bixbyite In2O3 [Ia-3], Br on O's site, in its lowest form at each charge by r²SCAN (remark: one charge would lose its carrier to a band; not checked against measurements) → triple donor level (3+/2+) above E_v -0.55 eV, rate of change with pressure of E_T − E_V for the (+3/+2) level -20 meV/GPa, shift per unit pressure of the (+3/+2) trap depth measured from the conduction band edge, E_C − E_T 54 meV/GPa
clean TiN(100) surface, W(CO)6 adsorbed on a full inhibitor layer of butanethiol (bound by BuSH → C4H9S* + ½ H2; 5.6 per nm²), less one molecule per cell,, 1.78 nm² cell by rev-vdW-DF2//r²SCAN+rVV10 (remark: not checked against measurements; a structure isn't fully relaxed; the reference layer relaxed to a lower form) → molecular adsorption energy, E(surface + molecule) − E(surface) − E(molecule) -0.39 eV
TMI on a clean Rh(111) surface, coverage 1.01 per nm², reacted: split into InCH3 (on Rh) and 2 × CH3 (on Rh), 2 In-C bonds opened by vdW-DF2 (remark: the same calculation in r2SCAN+rVV10 missed its lab check) → reactive adsorption energy relative to the gas-phase molecule (negative = exothermic) -2.43 eV
gas-phase reaction RuF6 + H2 → RuHF5 + HF by ωB97M(2)//PBE0-D3(BJ) (remark: not checked against measurements; a species has a lower, rearranged form) → molar enthalpy of reaction, Δ_rH_m, at 298 K -26.1 kJ mol⁻¹